Relaxed structures from a DFT study of a Ti vacancy in a stack of amorphous Ta2O5 between TiN(001) electrodes with 5.2 more O per nm²

They can include metastable forms and reference structures, such as a clean host or a free molecule. Learned potentials proposed many of the starting structures, and made any amorphous part.

A periodic cell (N65O112Ta40Ti64), relaxed in r2SCAN:
281
Lattice="10.79 0 0 0 10.79 0 -1.1909 1.031 29.9205" pbc="T T T"
Ti 9.664 1.349 0.035
Ti 10.46 7.907 0.016
Ti 7.144 2.909 0.087
Ti 0.618 3.785 0.091
Ti 6.369 7.139 0.087
Ti 1.345 10.439 0.107
N 2.627 4.213 0.211
N 0.111 5.879 0.246
N 4.241 6.728 0.242
N 8.422 7.51 0.23
N 7.578 0.869 0.294
N 0.984 1.725 0.29
N 5.077 2.523 0.255
N 9.243 3.342 0.298
N 6.786 5.008 0.268
N 1.812 8.383 0.275
N 5.956 9.217 0.267
N 10.082 10.013 0.289
N 3.432 0.09 0.377
Ti 5.521 0.476 0.386
N 5.521 0.477 2.328
N 9.677 1.303 2.321
N 7.172 2.957 2.299
Ti 9.249 3.386 2.348
N 0.547 3.802 2.291
Ti 2.626 4.21 2.317
N 4.688 4.631 2.296
Ti 6.774 5.041 2.296
N 8.836 5.45 2.317
Ti 0.123 5.871 2.316
N 2.197 6.285 2.299
Ti 4.252 6.686 2.285
N 6.349 7.102 2.273
Ti 8.431 7.51 2.31
N 10.501 7.936 2.294
Ti 1.804 8.342 2.308
N 3.862 8.774 2.316
N 8.011 9.595 2.314
Ti 10.092 10.013 2.343
N 1.361 10.429 2.307
Ti 7.643 0.886 2.379
Ti 0.963 1.733 2.358
N 3.03 2.144 2.371
Ti 5.067 2.597 2.365
Ti 5.938 9.144 2.354
Ti 3.396 10.856 2.384
Ti 5.528 0.464 4.424
Ti 7.169 2.976 4.447
Ti 0.537 3.813 4.449
N 2.621 4.221 4.433
Ti 4.701 4.633 4.447
Ti 8.822 5.459 4.446
N 0.114 5.871 4.433
Ti 6.354 7.105 4.404
N 1.788 8.355 4.447
Ti 3.882 8.758 4.43
Ti 8.005 9.586 4.445
Ti 1.385 10.416 4.446
N 7.599 0.885 4.486
Ti 9.663 1.296 4.462
N 0.954 1.717 4.452
Ti 3.039 2.151 4.506
N 5.109 2.555 4.469
N 9.251 3.382 4.46
N 6.763 5.035 4.461
Ti 2.199 6.29 4.462
N 4.276 6.696 4.453
N 8.417 7.524 4.45
Ti 10.479 7.934 4.456
N 5.94 9.18 4.467
N 10.082 10.016 4.456
N 3.449 10.844 4.494
Ti 0.908 1.705 6.532
Ti 2.632 4.266 6.538
Ti 0.065 5.872 6.535
N 6.349 7.106 6.529
N 3.879 8.764 6.534
N 5.527 0.478 6.581
Ti 7.621 0.867 6.623
N 9.666 1.302 6.617
N 3.026 2.146 6.607
Ti 5.171 2.566 6.582
N 7.189 2.958 6.607
Ti 9.216 3.377 6.571
N 0.528 3.803 6.572
N 4.706 4.619 6.582
N 8.813 5.464 6.584
N 2.192 6.291 6.595
Ti 4.337 6.719 6.629
N 10.483 7.946 6.554
Ti 1.846 8.363 6.611
Ti 5.918 9.162 6.649
N 8.015 9.599 6.584
Ti 10.085 10.025 6.553
N 1.377 10.428 6.583
Ti 3.473 10.78 6.617
Ti 6.759 5.066 6.748
Ti 8.345 7.522 6.652
N 1.661 8.307 8.533
N 0.978 1.705 8.6
Ti 2.957 2.164 8.579
N 9.271 3.398 8.631
N 2.619 4.21 8.567
N 0.077 5.873 8.607
N 4.201 6.497 8.634
N 8.516 7.556 8.593
N 6.017 9.314 8.594
N 3.431 11.011 8.606
N 7.631 0.876 8.687
N 5.111 2.537 8.655
N 6.8 4.886 8.675
Ti -0.275 7.977 8.738
N 10.096 10.039 8.656
Ti 0.49 3.842 8.778
Ti 2.168 6.31 8.757
Ti 1.424 10.393 8.891
Ti 5.439 0.498 8.954
Ti 9.774 1.272 8.98
Ti 7.319 2.958 8.971
Ti 4.656 4.53 9.049
Ti 8.008 9.579 9.011
Ti 8.77 5.617 9.115
Ti 4.959 8.003 9.57
O 3.61 8.837 10.404
O 0.64 3.737 10.561
O -0.28 7.982 10.589
O 2.186 6.131 10.656
O 1.611 10.43 10.666
O 5.232 11.013 10.699
O 10.056 1.476 10.794
O 7.555 3.096 10.778
O 4.293 4.238 10.796
O 7.798 9.46 10.792
O 8.935 5.882 10.891
O 5.944 7.592 10.989
O 3.198 1.685 11.296
Ta 3.429 10.448 11.385
Ta 0.212 2.581 12.025
Ta 9.84 7.235 12.104
Ta 6.709 8.829 12.297
Ta 3.931 3.082 12.37
Ta 2.187 5.698 12.41
O 5.754 2.755 12.53
Ta 7.543 3.479 12.63
O 9.566 3.491 12.713
O 1.96 3.709 12.685
O 4.726 9.511 12.663
O 0.362 6.05 12.85
O 8.167 7.766 12.913
O 2.912 7.276 13.029
O -0.113 8.76 12.997
O 0.782 1.141 13.15
O 6.934 5.149 13.213
O 2.529 10.04 13.167
O 4.066 4.988 13.324
O 7.014 10.462 13.254
O 5.645 7.634 13.727
Ta 0.616 10.166 13.96
O 3.804 2.052 14.089
O 7.772 2.296 14.087
Ta 3.747 8.624 14.143
O 9.506 10.768 14.133
Ta 5.561 5.806 14.481
Ta 7.856 0.514 14.742
O 1.704 8.534 14.932
O 5.621 4.004 15.371
O 4.153 6.884 15.46
O 4.239 9.796 15.556
Ta 4.572 2.467 15.709
O 6.009 1.071 15.759
O 7.021 6.321 15.808
O 9.713 7.944 15.792
O 7.236 9.687 15.78
O 0.515 10.495 15.865
O 3.092 3.561 16.212
O 0.969 5.834 16.226
O 8.878 1.072 16.522
Ta 0.816 7.667 16.467
Ta 7.961 8.068 16.503
O 0.574 2.723 16.603
Ta 0.089 1.055 17.143
Ta 5.37 10.315 17.078
O 5.729 8.398 17.226
Ta 1.745 4.318 17.31
O 2.516 8.032 17.333
O 4.162 1.361 17.365
O 7.609 3.315 17.484
O 5.292 5.45 17.541
Ta 4.119 7.012 17.543
Ta 7.096 5.131 17.722
O 8.387 6.555 17.867
O 2.867 5.6 18.044
O 8.513 8.997 18.01
O 6.729 11.156 18.239
O 1.551 11.269 18.207
Ta 8.065 1.658 18.331
O 0.099 7.802 18.265
O 4.1 10.093 18.628
O 9.869 1.234 18.785
O 2.469 2.976 18.76
O 0.424 4.41 18.764
Ta 3.107 1.105 19.153
O 4.545 7.541 19.269
Ta 9.33 7.778 19.39
O 7.012 5.122 19.541
O 7.971 2.418 20.081
O 7.38 7.959 20.164
O 4.648 1.321 20.348
Ta 1.17 3.625 20.307
Ta 3.629 8.844 20.326
O 9.194 6.284 20.474
O 2.522 10.428 20.651
O 1.854 1.838 20.756
O 9.625 9.074 20.802
O 2.371 4.818 20.958
O 2.709 7.491 21.148
O 7.056 10.643 21.128
O -0.481 3.445 21.24
Ta 7.202 6.294 21.188
O 5.325 5.985 21.386
O 4.817 9.266 21.635
Ta 8.484 3.09 21.813
Ta 8.052 9.24 21.847
Ta 5.616 0.891 21.976
O 7.908 4.783 22.242
Ta 3.558 5.915 22.167
O 6.669 2.319 22.344
Ta 2.044 11.526 22.444
O 7.428 7.602 22.639
O 3.963 1.446 22.919
O 3.975 4.337 23.138
O 0.388 11.047 23.067
O 1.806 5.942 23.224
O 9.134 2.162 23.32
O 1.787 2.436 23.331
O 8.76 10.114 23.328
O 4.193 7.283 23.392
O 2.828 9.972 23.444
O 5.814 10.418 23.533
Ta 4.435 9.13 23.769
Ta 3.331 2.958 24.353
Ta 9.676 11.481 24.401
Ta 1.383 5.901 24.972
O 0.45 7.619 25.002
O 5.154 3.048 25.274
O 2.441 4.255 25.353
O -0.254 5.035 25.446
O 0.281 1.359 25.564
O 4.613 8.75 25.61
O 3.007 1.46 25.669
O 8.339 1.219 25.762
O 7.865 4.254 25.855
O 9.563 9.985 25.859
O 5.496 5.922 25.963
O 2.653 6.88 26.02
O 1.325 9.826 26.306
Ta 6.084 4.177 26.359
O 9.212 7.197 26.413
Ta -0.073 8.56 26.524
Ta 9.161 5.409 26.72
Ta 4.341 7.191 26.73
Ta 1.673 11.663 26.815
Ta 8.8 11.185 27.413
O 1.891 2.514 28.034
O 0.792 7.606 28.035
O 5.852 3.727 28.126
O 3.698 5.848 28.117
O 7.635 5.982 28.051
O 9.371 9.243 28.148
O 7.084 10.699 28.1
O -0.064 11.455 28.134
O 8.558 2.185 28.192
O -0.633 4.817 28.179
O 5.051 8.14 28.187
O 2.73 10.534 28.176
Ti 1.861 3.056 29.707
Ti 3.484 5.65 29.847
Ti 7.626 6.376 29.759
Ti 1.012 7.388 29.796
Ti 2.695 9.919 29.814
Ti 6.795 10.654 29.9

A periodic cell (N65O112Ta40Ti64), relaxed in r2SCAN:
281
Lattice="10.79 0 0 0 10.79 0 -1.1909 1.031 29.9205" pbc="T T T"
Ti 9.665 1.345 0.035
Ti 10.46 7.908 0.013
Ti 7.141 2.903 0.086
Ti 0.619 3.781 0.093
Ti 6.365 7.142 0.087
Ti 1.347 10.43 0.1
N 2.626 4.21 0.204
N 0.108 5.876 0.241
N 4.239 6.724 0.243
N 8.419 7.507 0.23
N 7.575 0.865 0.293
N 0.98 1.719 0.289
N 5.074 2.52 0.254
N 9.239 3.338 0.29
N 6.786 5.005 0.267
N 1.809 8.38 0.277
N 5.955 9.213 0.27
N 10.081 10.01 0.293
N 3.429 0.085 0.384
Ti 5.518 0.471 0.385
N 5.519 0.474 2.328
N 9.674 1.299 2.32
N 7.169 2.955 2.297
Ti 9.251 3.386 2.335
N 0.543 3.797 2.284
Ti 2.623 4.201 2.319
N 4.687 4.628 2.292
Ti 6.762 5.038 2.29
N 8.837 5.445 2.309
Ti 0.122 5.871 2.293
N 2.193 6.279 2.299
Ti 4.253 6.685 2.285
N 6.346 7.1 2.275
Ti 8.431 7.511 2.314
N 10.496 7.931 2.293
Ti 1.804 8.345 2.33
N 3.863 8.768 2.329
N 8.009 9.591 2.315
Ti 10.088 10.002 2.337
N 1.358 10.424 2.31
Ti 7.639 0.88 2.381
Ti 0.966 1.721 2.355
N 3.026 2.141 2.369
Ti 5.061 2.592 2.36
Ti 5.924 9.141 2.36
Ti 3.396 10.856 2.393
Ti 5.532 0.473 4.425
Ti 7.173 2.979 4.442
Ti 0.523 3.809 4.434
N 2.616 4.211 4.428
Ti 4.699 4.631 4.443
Ti 8.818 5.446 4.426
N 0.115 5.862 4.436
N 4.277 6.69 4.448
Ti 6.363 7.098 4.407
N 1.785 8.345 4.441
N 7.597 0.885 4.484
Ti 9.658 1.291 4.453
N 0.949 1.712 4.454
Ti 3.034 2.14 4.513
N 5.107 2.556 4.471
N 9.249 3.372 4.458
N 6.762 5.031 4.465
Ti 2.201 6.276 4.459
N 8.417 7.52 4.458
Ti 10.481 7.915 4.454
Ti 3.873 8.756 4.467
N 5.94 9.179 4.468
Ti 8.007 9.59 4.451
N 10.077 10.006 4.462
Ti 1.366 10.41 4.452
N 3.444 10.838 4.482
Ti 0.905 1.672 6.537
Ti 2.608 4.224 6.53
N 8.818 5.45 6.516
N 2.196 6.271 6.549
N 6.355 7.099 6.524
Ti 1.801 8.346 6.536
N 5.525 0.496 6.558
Ti 7.613 0.886 6.604
N 9.666 1.276 6.581
N 3.023 2.127 6.623
Ti 5.161 2.579 6.606
N 7.186 2.977 6.633
Ti 9.218 3.391 6.606
N 0.526 3.787 6.57
N 4.703 4.616 6.596
Ti 0.047 5.858 6.595
Ti 4.357 6.662 6.613
N 10.483 7.93 6.595
N 3.879 8.751 6.601
Ti 5.963 9.177 6.634
N 8.007 9.601 6.598
Ti 10.068 10.003 6.593
N 1.37 10.413 6.584
Ti 3.46 10.834 6.566
Ti 8.358 7.483 6.667
Ti 6.79 5.075 6.762
N 0.227 5.881 8.538
N 0.974 1.683 8.616
Ti 2.96 2.131 8.611
N 9.305 3.208 8.574
N 2.598 4.187 8.577
N 4.158 6.64 8.583
N 1.791 8.317 8.583
N 5.907 9.358 8.568
N 10.099 10.015 8.649
N 3.448 10.871 8.627
N 7.606 0.908 8.697
N 5.077 2.551 8.65
N 6.671 4.946 8.745
N 8.441 7.646 8.653
Ti 0.469 3.867 8.785
Ti 2.192 6.255 8.773
Ti -0.258 7.901 8.761
Ti 3.962 8.615 8.774
Ti 1.41 10.378 8.914
Ti 5.465 0.526 8.984
Ti 9.795 1.249 9.011
Ti 7.391 2.99 8.97
Ti 4.619 4.553 9.021
Ti 7.903 9.614 8.977
Ti 7.479 6.43 9.845
O 3.739 8.82 10.549
O 0.557 3.769 10.564
O -0.278 7.899 10.598
O 2.183 6.11 10.676
O 1.647 10.389 10.683
O 5.235 11.079 10.732
O 10.074 1.45 10.825
O 7.6 3.167 10.771
O 4.303 4.264 10.778
O 7.743 9.543 10.766
O 6.348 7.364 10.894
O 8.723 6.022 11.111
O 3.17 1.722 11.235
Ta 3.457 10.473 11.427
Ta 0.214 2.592 12.037
Ta 9.835 7.271 12.176
Ta 6.685 8.81 12.236
Ta 3.933 3.103 12.329
Ta 2.173 5.711 12.432
O 5.758 2.77 12.484
Ta 7.549 3.484 12.641
O 1.95 3.713 12.659
O 4.773 9.546 12.704
O 9.57 3.478 12.755
O 0.342 6.062 12.892
O 2.886 7.299 13.036
O 8.168 7.896 12.99
O -0.089 8.824 12.978
O 0.818 1.164 13.169
O 6.929 5.141 13.234
O 2.564 10.066 13.198
O 7.071 10.439 13.23
O 4.04 4.989 13.316
O 5.6 7.582 13.637
O 3.815 2.048 14.044
Ta 0.637 10.201 13.981
O 7.743 2.291 14.088
Ta 3.763 8.619 14.144
O 9.533 10.804 14.154
Ta 5.553 5.8 14.488
Ta 7.85 11.288 14.718
O 1.708 8.542 14.938
O 5.6 3.986 15.353
O 4.163 6.903 15.456
O 4.237 9.785 15.567
O 6 1.059 15.748
Ta 4.559 2.448 15.682
O 7.015 6.336 15.783
O 9.722 7.94 15.78
O 7.234 9.683 15.773
O 0.525 10.49 15.893
O 3.073 3.535 16.19
O 0.98 5.838 16.224
O 8.877 1.074 16.536
Ta 0.826 7.672 16.464
Ta 7.971 8.069 16.485
O 0.562 2.722 16.618
Ta 5.369 10.314 17.081
Ta 0.077 1.054 17.158
O 5.731 8.398 17.233
Ta 1.749 4.313 17.303
O 2.521 8.03 17.34
O 4.154 1.351 17.355
O 7.611 3.322 17.482
O 5.301 5.454 17.514
Ta 4.127 7.017 17.548
Ta 7.101 5.134 17.727
O 8.39 6.556 17.853
O 2.884 5.59 18.029
O 8.514 8.998 17.996
O 6.725 11.16 18.24
O 1.544 11.273 18.228
Ta 8.062 1.66 18.327
O 0.1 7.811 18.262
O 4.101 10.091 18.635
O 9.86 1.228 18.803
O 2.475 2.978 18.758
O 0.434 4.418 18.762
Ta 3.108 1.106 19.151
O 4.545 7.534 19.277
Ta 9.33 7.789 19.381
O 7.004 5.13 19.54
O 7.971 2.433 20.079
O 7.379 7.969 20.161
O 4.651 1.327 20.349
Ta 1.178 3.631 20.304
Ta 3.632 8.847 20.331
O 9.191 6.292 20.462
O 2.531 10.433 20.662
O 1.861 1.844 20.76
O 9.625 9.083 20.793
O 2.38 4.824 20.956
O 7.057 10.656 21.126
O -0.473 3.454 21.238
Ta 7.205 6.304 21.19
O 2.708 7.496 21.153
O 5.33 5.991 21.393
O 4.825 9.257 21.637
Ta 8.491 3.099 21.807
Ta 8.052 9.25 21.84
Ta 5.619 0.907 21.976
O 7.916 4.794 22.237
Ta 3.561 5.92 22.17
O 6.672 2.334 22.345
Ta 2.05 11.533 22.448
O 7.429 7.613 22.637
O 3.966 1.457 22.921
O 3.977 4.343 23.142
O 0.394 11.05 23.072
O 1.806 5.943 23.224
O 9.137 2.162 23.313
O 1.788 2.442 23.335
O 8.763 10.118 23.323
O 4.192 7.287 23.397
O 2.837 9.979 23.448
O 5.816 10.428 23.529
Ta 4.442 9.135 23.769
Ta 3.332 2.966 24.356
Ta 9.677 11.484 24.397
Ta 1.385 5.905 24.972
O 0.449 7.622 25
O 5.155 3.051 25.276
O 2.444 4.262 25.36
O -0.252 5.039 25.442
O 0.278 1.365 25.567
O 4.625 8.753 25.61
O 3.007 1.463 25.669
O 8.335 1.217 25.758
O 7.868 4.25 25.855
O 9.565 9.986 25.857
O 5.498 5.923 25.961
O 2.654 6.889 26.02
O 1.326 9.829 26.303
Ta 6.087 4.179 26.36
O 9.216 7.197 26.418
Ta -0.073 8.561 26.523
Ta 9.163 5.407 26.719
Ta 4.344 7.194 26.727
Ta 1.672 11.664 26.811
Ta 8.796 11.184 27.408
O 1.889 2.509 28.037
O 7.629 5.979 28.044
O 0.794 7.612 28.036
O 5.85 3.723 28.125
O 3.7 5.848 28.114
O 9.368 9.243 28.147
O 7.082 10.697 28.1
O -0.067 11.45 28.133
O 8.558 2.18 28.191
O -0.634 4.814 28.176
O 5.049 8.141 28.188
O 2.727 10.533 28.179
Ti 1.859 3.053 29.709
Ti 3.481 5.646 29.843
Ti 7.619 6.373 29.752
Ti 1.013 7.39 29.798
Ti 2.689 9.916 29.813
Ti 6.79 10.649 29.899

A periodic cell (N65O112Ta40Ti64), relaxed in r2SCAN:
281
Lattice="10.79 0 0 0 10.79 0 -1.1909 1.031 29.9205" pbc="T T T"
Ti 9.676 1.362 0.045
Ti 10.47 7.924 0.029
Ti 7.155 2.923 0.097
Ti 0.624 3.802 0.107
Ti 6.376 7.16 0.098
Ti 1.353 10.449 0.112
N 2.636 4.227 0.225
N 8.432 7.526 0.245
N 7.586 0.885 0.308
N 0.993 1.738 0.303
N 5.085 2.54 0.264
N 9.253 3.356 0.31
N 6.796 5.023 0.282
N 0.122 5.895 0.261
N 4.25 6.745 0.259
N 1.822 8.4 0.293
N 5.965 9.232 0.281
N 10.094 10.032 0.31
N 3.443 0.107 0.393
Ti 5.532 0.492 0.399
N 5.531 0.495 2.342
N 9.686 1.321 2.339
N 7.18 2.975 2.314
N 0.557 3.817 2.306
Ti 2.635 4.219 2.32
N 4.696 4.646 2.298
Ti 6.782 5.061 2.307
N 8.847 5.465 2.332
Ti 0.137 5.891 2.329
N 2.207 6.299 2.319
Ti 4.258 6.707 2.305
N 6.358 7.12 2.287
Ti 8.444 7.534 2.332
N 10.512 7.953 2.309
Ti 1.813 8.366 2.337
N 3.873 8.791 2.347
N 8.021 9.611 2.329
N 1.372 10.447 2.324
Ti 3.406 0.083 2.406
Ti 7.655 0.898 2.402
Ti 0.973 1.745 2.372
N 3.039 2.164 2.386
Ti 5.073 2.613 2.362
Ti 9.259 3.405 2.355
Ti 5.942 9.161 2.367
Ti 10.103 10.027 2.362
Ti 5.538 0.492 4.443
Ti 4.712 4.646 4.441
N 0.128 5.882 4.449
Ti 6.364 7.116 4.415
N 7.608 0.905 4.5
Ti 9.67 1.327 4.479
N 0.966 1.738 4.478
Ti 3.055 2.168 4.517
N 5.119 2.575 4.49
Ti 7.175 2.998 4.46
N 9.256 3.397 4.476
Ti 0.538 3.825 4.462
N 2.63 4.229 4.459
N 6.776 5.053 4.478
Ti 8.838 5.464 4.461
Ti 2.212 6.293 4.483
N 4.287 6.712 4.467
N 8.434 7.539 4.463
Ti 10.509 7.942 4.469
N 1.801 8.37 4.458
Ti 3.882 8.784 4.484
N 5.951 9.197 4.474
Ti 8.015 9.608 4.468
N 10.092 10.035 4.474
Ti 1.389 10.446 4.469
N 3.459 10.869 4.5
N 4.72 4.639 6.538
N 6.367 7.119 6.527
N 5.544 0.498 6.561
Ti 7.611 0.886 6.603
N 9.669 1.319 6.631
Ti 0.934 1.721 6.579
Ti 9.21 3.398 6.612
N 0.525 3.804 6.572
Ti 2.674 4.223 6.612
N 8.831 5.474 6.596
Ti 0.107 5.873 6.56
N 2.21 6.283 6.61
Ti 4.352 6.656 6.614
Ti 8.388 7.522 6.633
N 10.524 7.966 6.579
Ti 1.818 8.391 6.574
N 3.886 8.78 6.605
Ti 5.963 9.168 6.648
N 8.022 9.612 6.621
Ti 10.095 10.051 6.568
N 1.387 10.456 6.601
Ti 3.479 10.896 6.601
N 3.059 2.162 6.672
Ti 5.161 2.618 6.692
N 7.187 2.995 6.654
Ti 6.742 5.107 6.765
N 0.973 1.73 8.628
N 5.151 2.43 8.65
N 9.243 3.381 8.617
N 2.485 4.179 8.586
N 0.122 5.882 8.607
N 8.585 7.571 8.591
N 1.806 8.383 8.569
N 5.9 9.319 8.562
N 3.462 10.9 8.646
N 7.622 0.885 8.729
N 4.176 6.734 8.661
Ti 3.914 8.716 8.75
N 10.096 10.051 8.676
Ti 3.127 2.241 8.778
Ti 0.48 3.771 8.8
N 6.874 5.054 8.762
Ti 2.189 6.152 8.768
Ti -0.193 8.035 8.758
Ti 7.955 9.508 8.929
Ti 1.401 10.518 8.927
Ti 5.555 0.481 9.002
Ti 9.684 1.26 9.011
Ti 7.256 2.993 8.966
Ti 8.842 5.669 9.106
Ti 5.409 5.854 9.888
O 0.496 3.784 10.586
O -0.234 7.984 10.591
O 3.648 8.868 10.555
O 2.173 6.081 10.679
O 7.66 9.296 10.706
O 1.643 10.538 10.697
O 10.005 1.467 10.816
O 7.559 3.172 10.76
O 4.519 4.5 10.838
O 5.262 11.052 10.762
O 8.974 5.894 10.888
O 3.246 1.878 10.986
O 5.957 7.174 10.973
Ta 3.473 10.507 11.404
Ta 0.184 2.58 12.032
Ta 9.828 7.245 12.104
Ta 3.995 3.202 12.2
Ta 6.616 8.667 12.191
O 5.758 2.698 12.437
Ta 2.127 5.688 12.44
Ta 7.534 3.444 12.633
O 1.964 3.691 12.596
O 4.749 9.498 12.684
O 9.548 3.46 12.781
O 0.308 6.044 12.891
O 8.12 7.693 12.863
O 2.871 7.275 13.016
O -0.139 8.775 12.988
O 0.807 1.14 13.133
O 6.894 5.092 13.223
O 2.551 10.052 13.177
O 7.082 10.25 13.222
O 4.009 4.979 13.347
O 5.585 7.55 13.678
O 3.808 2.068 13.919
Ta 0.628 10.167 13.949
O 7.703 2.197 14.038
Ta 3.739 8.59 14.122
O 9.522 10.782 14.119
Ta 5.524 5.757 14.518
Ta 7.826 11.205 14.678
O 1.677 8.508 14.915
O 5.572 3.925 15.332
O 4.129 6.858 15.451
Ta 4.509 2.393 15.591
O 4.194 9.747 15.556
O 5.951 1.005 15.686
O 7.005 6.29 15.787
O 9.683 7.917 15.783
O 7.202 9.652 15.79
O 0.516 10.476 15.851
O 3.027 3.476 16.137
O 0.954 5.804 16.201
Ta 0.797 7.636 16.446
O 8.844 1.026 16.503
Ta 7.938 8.034 16.503
O 0.518 2.695 16.6
Ta 5.34 10.29 17.048
Ta 0.044 1.022 17.128
O 5.701 8.36 17.218
O 4.115 1.3 17.302
Ta 1.733 4.271 17.273
O 2.49 7.993 17.323
O 7.602 3.298 17.46
O 5.282 5.426 17.494
Ta 4.101 6.989 17.538
Ta 7.08 5.101 17.73
O 8.366 6.525 17.862
O 2.867 5.548 17.995
O 8.49 8.968 18.009
O 0.075 7.773 18.248
O 6.686 11.145 18.212
O 1.514 11.25 18.204
Ta 8.037 1.628 18.299
O 4.075 10.059 18.615
O 2.463 2.95 18.729
O 0.422 4.388 18.74
O 9.83 1.18 18.774
Ta 3.088 1.074 19.116
O 4.511 7.503 19.27
Ta 9.317 7.756 19.384
O 6.977 5.095 19.543
O 7.958 2.401 20.052
O 7.369 7.938 20.167
O 4.632 1.287 20.323
Ta 1.167 3.611 20.284
Ta 3.611 8.833 20.317
O 9.176 6.255 20.458
O 2.498 10.409 20.639
O 1.857 1.828 20.741
O 9.621 9.041 20.804
O 2.363 4.809 20.944
O 7.061 10.618 21.119
O -0.485 3.419 21.214
Ta 7.192 6.275 21.191
O 2.691 7.484 21.151
O 5.315 5.977 21.389
O 4.802 9.266 21.62
Ta 8.476 3.062 21.785
Ta 5.603 0.863 21.947
Ta 8.052 9.22 21.852
O 7.901 4.753 22.225
Ta 3.542 5.909 22.16
O 6.659 2.292 22.311
Ta 2.043 11.52 22.43
O 7.428 7.579 22.642
O 3.963 1.434 22.907
O 3.968 4.329 23.129
O 0.386 11.045 23.065
O 1.799 5.933 23.227
O 9.122 2.137 23.3
O 1.789 2.427 23.322
O 8.762 10.096 23.333
O 4.185 7.278 23.385
O 2.821 9.966 23.434
O 5.811 10.397 23.518
Ta 4.425 9.122 23.767
Ta 3.334 2.951 24.342
Ta 9.678 11.473 24.395
Ta 1.387 5.894 24.978
O 0.462 7.62 25.016
O 5.154 3.055 25.275
O 2.438 4.243 25.346
O -0.253 5.04 25.461
O 0.281 1.36 25.564
O 4.598 8.75 25.611
O 3.012 1.458 25.667
O 8.344 1.222 25.764
O 7.866 4.263 25.874
O 9.569 9.987 25.866
O 5.503 5.932 25.977
O 2.661 6.863 26.028
O 1.332 9.834 26.314
Ta 6.082 4.182 26.365
O 9.221 7.206 26.426
Ta -0.065 8.565 26.532
Ta 9.164 5.418 26.737
Ta 4.343 7.197 26.744
Ta 1.675 11.672 26.813
Ta 8.806 11.196 27.415
O 1.897 2.52 28.04
O 0.804 7.624 28.049
O 5.858 3.738 28.135
O 3.706 5.864 28.134
O 7.646 6.004 28.069
O 7.094 10.713 28.114
O -0.059 11.466 28.142
O 8.567 2.194 28.203
O -0.625 4.831 28.194
O 5.057 8.155 28.198
O 9.379 9.257 28.162
O 2.731 10.547 28.188
Ti 1.869 3.066 29.711
Ti 7.633 6.397 29.776
Ti 1.022 7.41 29.811
Ti 2.702 9.936 29.823
Ti 3.493 5.666 29.868
Ti 6.805 10.669 29.914
